dissociation step *SiHOH → *OH + *SiH on the (10-11) facet of Ru | harmonic transition-state theory on optB88-vdW//rev-vdW-DF2 (remark: the same calculation in rev-vdW-DF2 missed its lab check on barriers) | log10 k_fwd (s⁻¹) at 200 °C: 4.5 | log10 k_fwd (s⁻¹) at 300 °C: 5.9 | log10 k_fwd (s⁻¹) at 400 °C: 6.8 | common logarithm of the rate constant of the back reaction in s⁻¹ per site, at 300 °C and unit coverages: 5.8
step in which adsorbed Mo(CH2CHCHCH2)2 and adsorbed O react to give adsorbed Mo(CH2CHCHCH2)(CH2CHCCH2) and adsorbed OH on Mo(110) | harmonic transition-state theory on r²SCAN+rVV10//rev-vdW-DF2 (remark: the same calculation in rev-vdW-DF2 missed its lab check on barriers; the barrier may be far too high, as the path may not begin at the reactant's lowest pose) | base-10 logarithm of the per-site forward rate constant in s⁻¹ at 200 °C and unit coverages: -5.7 | base-10 logarithm of the per-site forward rate constant in s⁻¹ at 300 °C and unit coverages: -2.3 | base-10 logarithm of the per-site forward rate constant in s⁻¹ at 400 °C and unit coverages: 0.0 | common logarithm of the rate constant of the back reaction in s⁻¹ per site, at 300 °C and unit coverages: 4.6
the reaction Ni(CH2CHCH2)2* → Ni(CH2CHCH2)* + CH2CHCH2* on Al/Ni-terminated NiAl(110) | harmonic transition-state theory on rev-vdW-DF2 (remark: this method missed its lab check on barriers) | log10 k_fwd (s⁻¹) at 200 °C: 11.9 | log10 k_fwd (s⁻¹) at 300 °C: 12.2 | log10 k_fwd (s⁻¹) at 400 °C: 12.5 | common logarithm of the rate constant of the back reaction in s⁻¹ per site, at 300 °C and unit coverages: 7.1 | log10 of the fraction of gas-phase collisions with the surface that lead to reaction at 300 °C: 0.0
surface reaction CCHCHCO_ads → CCCHCO_ads + H_ads on single-crystal W(110) | harmonic transition-state theory on rev-vdW-DF2 (remark: this method missed its lab check on barriers) | log10 k_fwd (s⁻¹) at 200 °C: 1.9 | log10 k_fwd (s⁻¹) at 300 °C: 3.9 | log10 k_fwd (s⁻¹) at 400 °C: 5.3 | common logarithm of the rate constant of the back reaction in s⁻¹ per site, at 300 °C and unit coverages: 2.7
the reaction Al(CH3O)* → Al* + CH3O* on Al-terminated Al3Ta(110) | harmonic transition-state theory on optB88-vdW//rev-vdW-DF2 (remark: the same calculation in rev-vdW-DF2 missed its lab check on barriers; no saddle, as the path falls straight to the products) | log10 k_fwd (s⁻¹) at 200 °C: 10.1 | log10 k_fwd (s⁻¹) at 300 °C: 10.6 | log10 k_fwd (s⁻¹) at 400 °C: 11.0 | common logarithm of the rate constant of the back reaction in s⁻¹ per site, at 300 °C and unit coverages: 7.5
elementary step SiBr2CH3* + * → SiBrCH3* + Br* on C54-TiSi2(111) with Si termination | harmonic transition-state theory on optB88-vdW//rev-vdW-DF2 (remark: the same calculation in rev-vdW-DF2 missed its lab check on barriers) | log10 k_fwd (s⁻¹) at 200 °C: 11.5 | log10 k_fwd (s⁻¹) at 300 °C: 11.7 | log10 k_fwd (s⁻¹) at 400 °C: 11.9 | common logarithm of the rate constant of the back reaction in s⁻¹ per site, at 300 °C and unit coverages: 11.2
Ta((CH3)3CNH)(NH)(ad) → Ta(NH)(ad) + (CH3)3CNH(ad) (ε-TaN(10-11) slab, N termination) | harmonic transition-state theory on rev-vdW-DF2 (remark: this method missed its lab check on barriers) | log10 k_fwd (s⁻¹) at 200 °C: 4.8 | log10 k_fwd (s⁻¹) at 300 °C: 6.2 | log10 k_fwd (s⁻¹) at 400 °C: 7.2 | common logarithm of the rate constant of the back reaction in s⁻¹ per site, at 300 °C and unit coverages: 6.5
surface reaction MoH(ads) → Mo(ads) + H(ads) on Si-terminated Mo3Si(110) | harmonic transition-state theory on optB88-vdW//rev-vdW-DF2 (remark: the same calculation in rev-vdW-DF2 missed its lab check on barriers) | log10 k_fwd (s⁻¹) at 200 °C: 8.4 | log10 k_fwd (s⁻¹) at 300 °C: 9.3 | log10 k_fwd (s⁻¹) at 400 °C: 9.9 | common logarithm of the rate constant of the back reaction in s⁻¹ per site, at 300 °C and unit coverages: 12.4
step in which adsorbed CHCCHC and adsorbed O react to give adsorbed CCHCC and adsorbed OH on Ir(211) | harmonic transition-state theory on r²SCAN+rVV10//rev-vdW-DF2 (remark: the same calculation in rev-vdW-DF2 missed its lab check on barriers) | base-10 logarithm of the per-site forward rate constant in s⁻¹ at 200 °C and unit coverages: -4.5 | base-10 logarithm of the per-site forward rate constant in s⁻¹ at 300 °C and unit coverages: -1.4 | base-10 logarithm of the per-site forward rate constant in s⁻¹ at 400 °C and unit coverages: 0.8 | common logarithm of the rate constant of the back reaction in s⁻¹ per site, at 300 °C and unit coverages: 1.3
*SiCl3N(CH3)2 → *N(CH3)2 + *SiCl3 on the Si-terminated (110) facet of Mo5Si3 | harmonic transition-state theory on r²SCAN+rVV10//rev-vdW-DF2 (remark: the same calculation in rev-vdW-DF2 missed its lab check on barriers; only an estimate, as no saddle converged; further bonds break past the saddle) | log10 k_fwd (s⁻¹) at 200 °C: 5.2 | log10 k_fwd (s⁻¹) at 300 °C: 6.2 | log10 k_fwd (s⁻¹) at 400 °C: 7.0 | common logarithm of the rate constant of the back reaction in s⁻¹ per site, at 300 °C and unit coverages: -3.7 | log10 of the fraction of gas-phase collisions with the surface that lead to reaction at 300 °C: -6.2
CO2* → CO* + O* on the Si-terminated NiSi2(111) surface | harmonic transition-state theory on r²SCAN+rVV10//rev-vdW-DF2 (remark: the same calculation in rev-vdW-DF2 missed its lab check on barriers) | log10 k_fwd (s⁻¹) at 200 °C: 6.7 | log10 k_fwd (s⁻¹) at 300 °C: 8.1 | log10 k_fwd (s⁻¹) at 400 °C: 9.1 | common logarithm of the rate constant of the back reaction in s⁻¹ per site, at 300 °C and unit coverages: 12.2 | log10 of the fraction of gas-phase collisions with the surface that lead to reaction at 300 °C: -5.8
SiBr2N(CH3)2* → SiBrN(CH3)2* + Br* on the Si-terminated NbSi2(10-12) surface | harmonic transition-state theory on r²SCAN+rVV10//rev-vdW-DF2 (remark: the same calculation in rev-vdW-DF2 missed its lab check on barriers) | log10 k_fwd (s⁻¹) at 200 °C: 9.0 | log10 k_fwd (s⁻¹) at 300 °C: 9.7 | log10 k_fwd (s⁻¹) at 400 °C: 10.2 | common logarithm of the rate constant of the back reaction in s⁻¹ per site, at 300 °C and unit coverages: 4.7